Formula	Space group	System	Theory	Result
SrBrCl	Pnma	temperature: 300	Boltzmann equation in PET-MAD, on a structure that the potential relaxed and DFT didn't	average lattice thermal conductivity at room temperature from the Boltzmann transport equation with a machine-learned potential 1.06 W m-1 K-1; maximum directional lattice thermal conductivity κ$_{lat}$ at room temperature (BTE with MLIP force constants) 1.12 W m-1 K-1; lattice contribution to the thermal conductivity at room temperature, minimized over direction (Boltzmann equation, ML interatomic potential) 0.97 W m-1 K-1; MLIP-based Boltzmann-transport lattice thermal conductivity anisotropy (highest/lowest direction) at room temperature 1.15; κ$_{L}$,avg (300 K, isotopically pure, BTE, MLIP) 1.07 W m-1 K-1; avg. phonon linewidth/frequency (300 K, BTE, ML potential) 3.7 %
MgScON	P4/mmm, no. 123	temperature: 300	Boltzmann equation in PET-MAD, on a structure that the potential relaxed and DFT didn't	average lattice thermal conductivity at room temperature from the Boltzmann transport equation with a machine-learned potential 27.02 W m-1 K-1; maximum directional lattice thermal conductivity κ$_{lat}$ at room temperature (BTE with MLIP force constants) 27.78 W m-1 K-1; lattice contribution to the thermal conductivity at room temperature, minimized over direction (Boltzmann equation, ML interatomic potential) 25.49 W m-1 K-1; MLIP-based Boltzmann-transport lattice thermal conductivity anisotropy (highest/lowest direction) at room temperature 1.09; κ$_{L}$,avg (300 K, isotopically pure, BTE, MLIP) 27.61 W m-1 K-1; avg. phonon linewidth/frequency (300 K, BTE, ML potential) 1.4 %
NbS2F2	P-1	temperature: 300	Boltzmann equation in PET-MAD, on a structure that the potential relaxed and DFT didn't	average lattice thermal conductivity at room temperature from the Boltzmann transport equation with a machine-learned potential 10.83 W m-1 K-1; κ$_{L}$,avg (300 K, isotopically pure, BTE, MLIP) 10.85 W m-1 K-1; avg. phonon linewidth/frequency (300 K, BTE, ML potential) 1.3 %; MLIP-BTE fraction of phonon thermal conductivity arising from intermode tunneling at room temperature 1 %; 4ph share of the total scattering rate of heat-carrying phonons at room temperature (phonon BTE with an ML potential) 6 %; phonon mean free path at 50% cumulative lattice thermal conductivity at room temperature (BTE, machine-learning potential) 52.4 nm
NbBO$_{4}$	I4$_{1}$/amd, no. 141	temperature: 300	Boltzmann equation in PET-MAD, on a structure that the potential relaxed and DFT didn't	average lattice thermal conductivity at room temperature from the Boltzmann transport equation with a machine-learned potential 34.85 W m-1 K-1; maximum directional lattice thermal conductivity κ$_{lat}$ at room temperature (BTE with MLIP force constants) 43.75 W m-1 K-1; lattice contribution to the thermal conductivity at room temperature, minimized over direction (Boltzmann equation, ML interatomic potential) 30.4 W m-1 K-1; MLIP-based Boltzmann-transport lattice thermal conductivity anisotropy (highest/lowest direction) at room temperature 1.44; κ$_{L}$,avg (300 K, isotopically pure, BTE, MLIP) 35.02 W m-1 K-1; avg. phonon linewidth/frequency (300 K, BTE, ML potential) 0.7 %
RbScCl$_{2}$F$_{2}$	P4/mmm, no. 123	temperature: 300	Boltzmann equation in PET-MAD, on a structure that the potential relaxed and DFT didn't	average lattice thermal conductivity at room temperature from the Boltzmann transport equation with a machine-learned potential 2.58 W m-1 K-1; maximum directional lattice thermal conductivity κ$_{lat}$ at room temperature (BTE with MLIP force constants) 3.23 W m-1 K-1; lattice contribution to the thermal conductivity at room temperature, minimized over direction (Boltzmann equation, ML interatomic potential) 1.27 W m-1 K-1; MLIP-based Boltzmann-transport lattice thermal conductivity anisotropy (highest/lowest direction) at room temperature 2.54; κ$_{L}$,avg (300 K, isotopically pure, BTE, MLIP) 2.59 W m-1 K-1; avg. phonon linewidth/frequency (300 K, BTE, ML potential) 5.1 %
NaAlGeO4	Pnma	temperature: 300	Boltzmann equation in PET-MAD, on a structure that the potential relaxed and DFT didn't	average lattice thermal conductivity at room temperature from the Boltzmann transport equation with a machine-learned potential 4.45 W m-1 K-1; maximum directional lattice thermal conductivity κ$_{lat}$ at room temperature (BTE with MLIP force constants) 6.02 W m-1 K-1; lattice contribution to the thermal conductivity at room temperature, minimized over direction (Boltzmann equation, ML interatomic potential) 1.82 W m-1 K-1; MLIP-based Boltzmann-transport lattice thermal conductivity anisotropy (highest/lowest direction) at room temperature 3.30; κ$_{L}$,avg (300 K, isotopically pure, BTE, MLIP) 4.49 W m-1 K-1; avg. phonon linewidth/frequency (300 K, BTE, ML potential) 2.3 %
ZnRh2O4	Fd-3m	temperature: 300	Boltzmann equation in PET-MAD, on a structure that the potential relaxed and DFT didn't	average lattice thermal conductivity at room temperature from the Boltzmann transport equation with a machine-learned potential 45.93 W m-1 K-1; maximum directional lattice thermal conductivity κ$_{lat}$ at room temperature (BTE with MLIP force constants) 45.93 W m-1 K-1; lattice contribution to the thermal conductivity at room temperature, minimized over direction (Boltzmann equation, ML interatomic potential) 45.93 W m-1 K-1; MLIP-based Boltzmann-transport lattice thermal conductivity anisotropy (highest/lowest direction) at room temperature 1.00; κ$_{L}$,avg (300 K, isotopically pure, BTE, MLIP) 48.10 W m-1 K-1; avg. phonon linewidth/frequency (300 K, BTE, ML potential) 0.3 %
CaPtO$_{3}$	Cmcm, no. 63	temperature: 300	Boltzmann equation in PET-MAD, on a structure that the potential relaxed and DFT didn't	average lattice thermal conductivity at room temperature from the Boltzmann transport equation with a machine-learned potential 27.99 W m-1 K-1; κ$_{L}$,avg (300 K, isotopically pure, BTE, MLIP) 28.43 W m-1 K-1; avg. phonon linewidth/frequency (300 K, BTE, ML potential) 0.7 %; MLIP-BTE fraction of phonon thermal conductivity arising from intermode tunneling at room temperature 1 %; 4ph share of the total scattering rate of heat-carrying phonons at room temperature (phonon BTE with an ML potential) 5 %; phonon mean free path at 50% cumulative lattice thermal conductivity at room temperature (BTE, machine-learning potential) 48.2 nm
KGaGe	P$\bar{6}$m2, no. 187	temperature: 300, grain: 50	Boltzmann equation in PET-MAD, on a structure that the potential relaxed and DFT didn't	average lattice thermal conductivity at room temperature from the Boltzmann transport equation with a machine-learned potential 4.93 W m-1 K-1; maximum directional lattice thermal conductivity κ$_{lat}$ at room temperature (BTE with MLIP force constants) 6.58 W m-1 K-1; lattice contribution to the thermal conductivity at room temperature, minimized over direction (Boltzmann equation, ML interatomic potential) 1.63 W m-1 K-1; MLIP-based Boltzmann-transport lattice thermal conductivity anisotropy (highest/lowest direction) at room temperature 4.05; κ$_{L}$,avg (300 K, isotopically pure, BTE, MLIP) 5.05 W m-1 K-1; avg. phonon linewidth/frequency (300 K, BTE, ML potential) 1.7 %
KAgO	I4/mmm, no. 139	temperature: 300	Boltzmann equation in PET-MAD, on a structure that the potential relaxed and DFT didn't	average lattice thermal conductivity at room temperature from the Boltzmann transport equation with a machine-learned potential 2.48 W m-1 K-1; maximum directional lattice thermal conductivity κ$_{lat}$ at room temperature (BTE with MLIP force constants) 2.64 W m-1 K-1; lattice contribution to the thermal conductivity at room temperature, minimized over direction (Boltzmann equation, ML interatomic potential) 2.15 W m-1 K-1; MLIP-based Boltzmann-transport lattice thermal conductivity anisotropy (highest/lowest direction) at room temperature 1.23; κ$_{L}$,avg (300 K, isotopically pure, BTE, MLIP) 2.49 W m-1 K-1; avg. phonon linewidth/frequency (300 K, BTE, ML potential) 2.4 %
HgGeTeO$_{6}$	P312, no. 149	temperature: 300	Boltzmann equation in PET-MAD (on a structure that the potential relaxed and DFT didn't)	average lattice thermal conductivity at room temperature from the Boltzmann transport equation with a machine-learned potential 5.00 W m-1 K-1; maximum directional lattice thermal conductivity κ$_{lat}$ at room temperature (BTE with MLIP force constants) 6.20 W m-1 K-1; lattice contribution to the thermal conductivity at room temperature, minimized over direction (Boltzmann equation, ML interatomic potential) 2.70 W m-1 K-1; MLIP-based Boltzmann-transport lattice thermal conductivity anisotropy (highest/lowest direction) at room temperature 2.32; κ$_{L}$,avg (300 K, isotopically pure, BTE, MLIP) 5.10 W m-1 K-1; avg. phonon linewidth/frequency (300 K, BTE, ML potential) 1.5 %
Cu$_{2}$BeTiS$_{4}$	P$\bar{4}$2m, no. 111	temperature: 300	Boltzmann equation in PET-MAD, on a structure that the potential relaxed and DFT didn't	average lattice thermal conductivity at room temperature from the Boltzmann transport equation with a machine-learned potential 3.86 W m-1 K-1; maximum directional lattice thermal conductivity κ$_{lat}$ at room temperature (BTE with MLIP force constants) 4.06 W m-1 K-1; lattice contribution to the thermal conductivity at room temperature, minimized over direction (Boltzmann equation, ML interatomic potential) 3.76 W m-1 K-1; MLIP-based Boltzmann-transport lattice thermal conductivity anisotropy (highest/lowest direction) at room temperature 1.08; κ$_{L}$,avg (300 K, isotopically pure, BTE, MLIP) 3.89 W m-1 K-1; avg. phonon linewidth/frequency (300 K, BTE, ML potential) 3.1 %
Be$_{3}$Pt$_{2}$Se$_{5}$	I$\bar{4}$m2, no. 119	temperature: 300	Boltzmann equation in PET-MAD, on a structure that the potential relaxed and DFT didn't	average lattice thermal conductivity at room temperature from the Boltzmann transport equation with a machine-learned potential 21.05 W m-1 K-1; maximum directional lattice thermal conductivity κ$_{lat}$ at room temperature (BTE with MLIP force constants) 27.67 W m-1 K-1; lattice contribution to the thermal conductivity at room temperature, minimized over direction (Boltzmann equation, ML interatomic potential) 7.82 W m-1 K-1; MLIP-based Boltzmann-transport lattice thermal conductivity anisotropy (highest/lowest direction) at room temperature 3.54; κ$_{L}$,avg (300 K, isotopically pure, BTE, MLIP) 24.10 W m-1 K-1; avg. phonon linewidth/frequency (300 K, BTE, ML potential) 0.3 %
Na$_{2}$HgHfO$_{4}$	P2/c, no. 13	temperature: 300	Boltzmann equation in PET-MAD, on a structure that the potential relaxed and DFT didn't	average lattice thermal conductivity at room temperature from the Boltzmann transport equation with a machine-learned potential 1.96 W m-1 K-1; maximum directional lattice thermal conductivity κ$_{lat}$ at room temperature (BTE with MLIP force constants) 2.31 W m-1 K-1; lattice contribution to the thermal conductivity at room temperature, minimized over direction (Boltzmann equation, ML interatomic potential) 1.75 W m-1 K-1; MLIP-based Boltzmann-transport lattice thermal conductivity anisotropy (highest/lowest direction) at room temperature 1.32; κ$_{L}$,avg (300 K, isotopically pure, BTE, MLIP) 1.96 W m-1 K-1; avg. phonon linewidth/frequency (300 K, BTE, ML potential) 6.2 %
Cu$_{2}$ZnTiSe$_{4}$	I$\bar{4}$, no. 82	temperature: 300	Boltzmann equation in PET-MAD, on a structure that the potential relaxed and DFT didn't	average lattice thermal conductivity at room temperature from the Boltzmann transport equation with a machine-learned potential 3.47 W m-1 K-1; maximum directional lattice thermal conductivity κ$_{lat}$ at room temperature (BTE with MLIP force constants) 3.49 W m-1 K-1; lattice contribution to the thermal conductivity at room temperature, minimized over direction (Boltzmann equation, ML interatomic potential) 3.46 W m-1 K-1; MLIP-based Boltzmann-transport lattice thermal conductivity anisotropy (highest/lowest direction) at room temperature 1.01; κ$_{L}$,avg (300 K, isotopically pure, BTE, MLIP) 3.50 W m-1 K-1; avg. phonon linewidth/frequency (300 K, BTE, ML potential) 3.1 %
NaSrLaBr$_{6}$	P3, no. 143	temperature: 300	Boltzmann equation in PET-MAD, on a structure that the potential relaxed and DFT didn't	average lattice thermal conductivity at room temperature from the Boltzmann transport equation with a machine-learned potential 0.89 W m-1 K-1; maximum directional lattice thermal conductivity κ$_{lat}$ at room temperature (BTE with MLIP force constants) 1.16 W m-1 K-1; lattice contribution to the thermal conductivity at room temperature, minimized over direction (Boltzmann equation, ML interatomic potential) 0.75 W m-1 K-1; MLIP-based Boltzmann-transport lattice thermal conductivity anisotropy (highest/lowest direction) at room temperature 1.54; κ$_{L}$,avg (300 K, isotopically pure, BTE, MLIP) 0.89 W m-1 K-1; avg. phonon linewidth/frequency (300 K, BTE, ML potential) 4.8 %
PbBeF$_{4}$	I4$_{1}$/a, no. 88	temperature: 300	Boltzmann equation in PET-MAD, on a structure that the potential relaxed and DFT didn't	average lattice thermal conductivity at room temperature from the Boltzmann transport equation with a machine-learned potential 1.28 W m-1 K-1; maximum directional lattice thermal conductivity κ$_{lat}$ at room temperature (BTE with MLIP force constants) 1.45 W m-1 K-1; lattice contribution to the thermal conductivity at room temperature, minimized over direction (Boltzmann equation, ML interatomic potential) 0.93 W m-1 K-1; MLIP-based Boltzmann-transport lattice thermal conductivity anisotropy (highest/lowest direction) at room temperature 1.56; κ$_{L}$,avg (300 K, isotopically pure, BTE, MLIP) 1.28 W m-1 K-1; avg. phonon linewidth/frequency (300 K, BTE, ML potential) 7.8 %
DyYO2Se	P-3m1	temperature: 300	Boltzmann equation in PET-OMat, on a structure that the potential relaxed and DFT didn't	average lattice thermal conductivity at room temperature from the Boltzmann transport equation with a machine-learned potential 9.28 W m-1 K-1; maximum directional lattice thermal conductivity κ$_{lat}$ at room temperature (BTE with MLIP force constants) 11.30 W m-1 K-1; lattice contribution to the thermal conductivity at room temperature, minimized over direction (Boltzmann equation, ML interatomic potential) 5.26 W m-1 K-1; MLIP-based Boltzmann-transport lattice thermal conductivity anisotropy (highest/lowest direction) at room temperature 2.15; κ$_{L}$,avg (300 K, isotopically pure, BTE, MLIP) 9.54 W m-1 K-1; avg. phonon linewidth/frequency (300 K, BTE, ML potential) 1.3 %
Ba$_{3}$GeS	Pnma, no. 62	temperature: 300	Boltzmann equation in PET-MAD, on a structure that the potential relaxed and DFT didn't	average lattice thermal conductivity at room temperature from the Boltzmann transport equation with a machine-learned potential 0.59 W m-1 K-1; maximum directional lattice thermal conductivity κ$_{lat}$ at room temperature (BTE with MLIP force constants) 0.63 W m-1 K-1; lattice contribution to the thermal conductivity at room temperature, minimized over direction (Boltzmann equation, ML interatomic potential) 0.53 W m-1 K-1; MLIP-based Boltzmann-transport lattice thermal conductivity anisotropy (highest/lowest direction) at room temperature 1.18; κ$_{L}$,avg (300 K, isotopically pure, BTE, MLIP) 0.59 W m-1 K-1; avg. phonon linewidth/frequency (300 K, BTE, ML potential) 3.7 %
NaLaGe2N4	I-4	temperature: 300, grain: 20	Boltzmann equation in PET-MAD, on a structure that the potential relaxed and DFT didn't	average lattice thermal conductivity at room temperature from the Boltzmann transport equation with a machine-learned potential 7.17 W m-1 K-1; maximum directional lattice thermal conductivity κ$_{lat}$ at room temperature (BTE with MLIP force constants) 7.97 W m-1 K-1; lattice contribution to the thermal conductivity at room temperature, minimized over direction (Boltzmann equation, ML interatomic potential) 5.59 W m-1 K-1; MLIP-based Boltzmann-transport lattice thermal conductivity anisotropy (highest/lowest direction) at room temperature 1.42; κ$_{L}$,avg (300 K, isotopically pure, BTE, MLIP) 7.22 W m-1 K-1; avg. phonon linewidth/frequency (300 K, BTE, ML potential) 1.7 %
LuAlTeO$_{6}$	P312, no. 149	temperature: 300	Boltzmann equation in PET-MAD, on a structure that the potential relaxed and DFT didn't	average lattice thermal conductivity at room temperature from the Boltzmann transport equation with a machine-learned potential 11.46 W m-1 K-1; maximum directional lattice thermal conductivity κ$_{lat}$ at room temperature (BTE with MLIP force constants) 11.81 W m-1 K-1; lattice contribution to the thermal conductivity at room temperature, minimized over direction (Boltzmann equation, ML interatomic potential) 10.75 W m-1 K-1; MLIP-based Boltzmann-transport lattice thermal conductivity anisotropy (highest/lowest direction) at room temperature 1.10; κ$_{L}$,avg (300 K, isotopically pure, BTE, MLIP) 11.55 W m-1 K-1; avg. phonon linewidth/frequency (300 K, BTE, ML potential) 0.9 %
Sm$_{2}$VPO$_{8}$	P2$_{1}$, no. 4	temperature: 300	Boltzmann equation in PET-OMat, on a structure that the potential relaxed and DFT didn't	average lattice thermal conductivity at room temperature from the Boltzmann transport equation with a machine-learned potential 1.65 W m-1 K-1; maximum directional lattice thermal conductivity κ$_{lat}$ at room temperature (BTE with MLIP force constants) 1.87 W m-1 K-1; lattice contribution to the thermal conductivity at room temperature, minimized over direction (Boltzmann equation, ML interatomic potential) 1.37 W m-1 K-1; MLIP-based Boltzmann-transport lattice thermal conductivity anisotropy (highest/lowest direction) at room temperature 1.37; κ$_{L}$,avg (300 K, isotopically pure, BTE, MLIP) 1.66 W m-1 K-1; avg. phonon linewidth/frequency (300 K, BTE, ML potential) 3.1 %
CaIn$_{2}$Te$_{4}$	Cccm, no. 66	temperature: 300	Boltzmann equation in PET-MAD, on a structure that the potential relaxed and DFT didn't	average lattice thermal conductivity at room temperature from the Boltzmann transport equation with a machine-learned potential 0.54 W m-1 K-1; maximum directional lattice thermal conductivity κ$_{lat}$ at room temperature (BTE with MLIP force constants) 0.75 W m-1 K-1; lattice contribution to the thermal conductivity at room temperature, minimized over direction (Boltzmann equation, ML interatomic potential) 0.41 W m-1 K-1; MLIP-based Boltzmann-transport lattice thermal conductivity anisotropy (highest/lowest direction) at room temperature 1.81; κ$_{L}$,avg (300 K, isotopically pure, BTE, MLIP) 0.54 W m-1 K-1; avg. phonon linewidth/frequency (300 K, BTE, ML potential) 5.6 %
Hg$_{2}$CdTe$_{2}$Br$_{2}$	I2$_{1}$2$_{1}$2$_{1}$, no. 24	temperature: 300	Boltzmann equation in PET-MAD, on a structure that the potential relaxed and DFT didn't	average lattice thermal conductivity at room temperature from the Boltzmann transport equation with a machine-learned potential 0.27 W m-1 K-1; maximum directional lattice thermal conductivity κ$_{lat}$ at room temperature (BTE with MLIP force constants) 0.28 W m-1 K-1; lattice contribution to the thermal conductivity at room temperature, minimized over direction (Boltzmann equation, ML interatomic potential) 0.25 W m-1 K-1; MLIP-based Boltzmann-transport lattice thermal conductivity anisotropy (highest/lowest direction) at room temperature 1.16; κ$_{L}$,avg (300 K, isotopically pure, BTE, MLIP) 0.27 W m-1 K-1; avg. phonon linewidth/frequency (300 K, BTE, ML potential) 6.5 %
Li2CrO4	I-42d	temperature: 300	Boltzmann equation in PET-OMat, on a structure that the potential relaxed and DFT didn't	average lattice thermal conductivity at room temperature from the Boltzmann transport equation with a machine-learned potential 4.87 W m-1 K-1; maximum directional lattice thermal conductivity κ$_{lat}$ at room temperature (BTE with MLIP force constants) 4.91 W m-1 K-1; lattice contribution to the thermal conductivity at room temperature, minimized over direction (Boltzmann equation, ML interatomic potential) 4.79 W m-1 K-1; MLIP-based Boltzmann-transport lattice thermal conductivity anisotropy (highest/lowest direction) at room temperature 1.03; κ$_{L}$,avg (300 K, isotopically pure, BTE, MLIP) 4.91 W m-1 K-1; avg. phonon linewidth/frequency (300 K, BTE, ML potential) 2.2 %
PtSiS	Pca21	temperature: 300	Boltzmann equation in PET-MAD, on a structure that the potential relaxed and DFT didn't	average lattice thermal conductivity at room temperature from the Boltzmann transport equation with a machine-learned potential 36.06 W m-1 K-1; maximum directional lattice thermal conductivity κ$_{lat}$ at room temperature (BTE with MLIP force constants) 40.92 W m-1 K-1; lattice contribution to the thermal conductivity at room temperature, minimized over direction (Boltzmann equation, ML interatomic potential) 26.94 W m-1 K-1; MLIP-based Boltzmann-transport lattice thermal conductivity anisotropy (highest/lowest direction) at room temperature 1.52; κ$_{L}$,avg (300 K, isotopically pure, BTE, MLIP) 37.09 W m-1 K-1; avg. phonon linewidth/frequency (300 K, BTE, ML potential) 0.3 %
SrNiF$_{6}$	R$\bar{3}$, no. 148	temperature: 300	Boltzmann equation in PET-OMat (on a structure that the potential relaxed and DFT didn't)	average lattice thermal conductivity at room temperature from the Boltzmann transport equation with a machine-learned potential 1.40 W m-1 K-1; maximum directional lattice thermal conductivity κ$_{lat}$ at room temperature (BTE with MLIP force constants) 1.90 W m-1 K-1; lattice contribution to the thermal conductivity at room temperature, minimized over direction (Boltzmann equation, ML interatomic potential) 1.20 W m-1 K-1; MLIP-based Boltzmann-transport lattice thermal conductivity anisotropy (highest/lowest direction) at room temperature 1.63; κ$_{L}$,avg (300 K, isotopically pure, BTE, MLIP) 1.40 W m-1 K-1; avg. phonon linewidth/frequency (300 K, BTE, ML potential) 4.3 %
Cd$_{3}$UO$_{6}$	P2$_{1}$/c, no. 14	temperature: 300	Boltzmann equation in PET-OMat, on a structure that the potential relaxed and DFT didn't	average lattice thermal conductivity at room temperature from the Boltzmann transport equation with a machine-learned potential 1.71 W m-1 K-1; maximum directional lattice thermal conductivity κ$_{lat}$ at room temperature (BTE with MLIP force constants) 2.11 W m-1 K-1; lattice contribution to the thermal conductivity at room temperature, minimized over direction (Boltzmann equation, ML interatomic potential) 1.44 W m-1 K-1; MLIP-based Boltzmann-transport lattice thermal conductivity anisotropy (highest/lowest direction) at room temperature 1.46; κ$_{L}$,avg (300 K, isotopically pure, BTE, MLIP) 1.71 W m-1 K-1; avg. phonon linewidth/frequency (300 K, BTE, ML potential) 4.8 %
K$_{2}$PtTe$_{2}$	Immm, no. 71	temperature: 300	Boltzmann equation in PET-MAD, on a structure that the potential relaxed and DFT didn't	average lattice thermal conductivity at room temperature from the Boltzmann transport equation with a machine-learned potential 1.91 W m-1 K-1; maximum directional lattice thermal conductivity κ$_{lat}$ at room temperature (BTE with MLIP force constants) 3.97 W m-1 K-1; lattice contribution to the thermal conductivity at room temperature, minimized over direction (Boltzmann equation, ML interatomic potential) 0.85 W m-1 K-1; MLIP-based Boltzmann-transport lattice thermal conductivity anisotropy (highest/lowest direction) at room temperature 4.65; κ$_{L}$,avg (300 K, isotopically pure, BTE, MLIP) 1.92 W m-1 K-1; avg. phonon linewidth/frequency (300 K, BTE, ML potential) 3.7 %
K$_{2}$ZnO$_{2}$	I4/mmm, no. 139	temperature: 300	Boltzmann equation in PET-MAD (on a structure that the potential relaxed and DFT didn't)	average lattice thermal conductivity at room temperature from the Boltzmann transport equation with a machine-learned potential 2.60 W m-1 K-1; maximum directional lattice thermal conductivity κ$_{lat}$ at room temperature (BTE with MLIP force constants) 3.20 W m-1 K-1; lattice contribution to the thermal conductivity at room temperature, minimized over direction (Boltzmann equation, ML interatomic potential) 2.30 W m-1 K-1; MLIP-based Boltzmann-transport lattice thermal conductivity anisotropy (highest/lowest direction) at room temperature 1.39; κ$_{L}$,avg (300 K, isotopically pure, BTE, MLIP) 2.60 W m-1 K-1; avg. phonon linewidth/frequency (300 K, BTE, ML potential) 5.3 %
ZnICl	Pna2$_{1}$, no. 33	temperature: 300	Boltzmann equation in PET-MAD, on a structure that the potential relaxed and DFT didn't	average lattice thermal conductivity at room temperature from the Boltzmann transport equation with a machine-learned potential 0.87 W m-1 K-1; maximum directional lattice thermal conductivity κ$_{lat}$ at room temperature (BTE with MLIP force constants) 0.95 W m-1 K-1; lattice contribution to the thermal conductivity at room temperature, minimized over direction (Boltzmann equation, ML interatomic potential) 0.74 W m-1 K-1; MLIP-based Boltzmann-transport lattice thermal conductivity anisotropy (highest/lowest direction) at room temperature 1.28; κ$_{L}$,avg (300 K, isotopically pure, BTE, MLIP) 0.88 W m-1 K-1; avg. phonon linewidth/frequency (300 K, BTE, ML potential) 3.6 %
RbBaYF$_{6}$	P$\bar{6}$, no. 174	temperature: 300	Boltzmann equation in PET-MAD, on a structure that the potential relaxed and DFT didn't	average lattice thermal conductivity at room temperature from the Boltzmann transport equation with a machine-learned potential 2.15 W m-1 K-1; maximum directional lattice thermal conductivity κ$_{lat}$ at room temperature (BTE with MLIP force constants) 2.55 W m-1 K-1; lattice contribution to the thermal conductivity at room temperature, minimized over direction (Boltzmann equation, ML interatomic potential) 1.95 W m-1 K-1; MLIP-based Boltzmann-transport lattice thermal conductivity anisotropy (highest/lowest direction) at room temperature 1.31; κ$_{L}$,avg (300 K, isotopically pure, BTE, MLIP) 2.15 W m-1 K-1; avg. phonon linewidth/frequency (300 K, BTE, ML potential) 5.2 %